Computed values

[r2SCAN] 4H-SiC (P63mc), vacancy of Si next to a vacancy of Si, on the quasi-cubic site of Si and the quasi-cubic site of Si, net spin 2 μB at charge 0 and 3 μB at charge -1 (remark: the same atoms are lower as another defect; the spin is unsure; may be a broken-symmetry spin state; this method missed its lab check): (0/−1) defect level above the top of the valence band = 1.30 eV, (0/−1) defect level below the bottom of the conduction band = 1.31 eV
[LDA] zinc-blende-type GaN alloyed with Mg and Zr at cation fractions of 12.5% and 12.5%, respectively, stress-free, one quasi-random Ga36Mg6Zr6N48 cell (remark: the same calculation in HSE06 missed its lab check): calculated electronic band gap (counting any defect levels) = 1.9 eV